Calculated properties

Within HSE06 on r2SCAN geometries, InAlP2 (P-4m2) with Be on 6.25% of the In sites (6.8×10²⁰ cm⁻³) (ordered alloy, periodic array of neutral dopants, at the undoped r2SCAN lattice, no spin-orbit coupling) (remark: not checked against measurements) is found to have an energy of the conduction valley at 0.21 along Γ→Z above the CBM, undoped host of 0.135 eV, a change on doping in the energy of the conduction valley at 0.21 of the way from Γ to Z relative to the band edge of -0.016 eV, a separation of the R conduction valley above the conduction band edge in the pristine host of 0.323 eV and a change upon doping in the energy offset of the R conduction valley from the CBM of -0.022 eV.

InAlP2 in the P-4m2 structure with 6.25% substitution of Al by Zn (6.8×10²⁰ cm⁻³) (ordered-alloy model without spin-orbit coupling, periodic arrangement of neutral dopant atoms, undoped bulk r2SCAN cell dimensions) was studied in LAK on r2SCAN geometries (remark: not checked against measurements), where its energy of the conduction valley at 0.21 along Γ→Z above the CBM, undoped host equals 0.137 eV, its change on doping in the energy of the conduction valley at 0.21 of the way from Γ to Z relative to the band edge equals -0.009 eV, its separation of the R conduction valley above the conduction band edge in the pristine host equals 0.323 eV and its change upon doping in the energy offset of the R conduction valley from the CBM equals -0.027 eV.